compound & space group & theory & remark & energy relative to the composition-weighted average of Ca4MgS5 and Ca4MgTe5 in their Immm forms [meV per atom] \\
\hline
orthorhombic Ca4MgS3Te2 & Imm2 & SevenNet-l3i5+D3(BJ) (machine-learned potential) & doubtful: the cell and its end members may not have kept one structure & 68.84 \\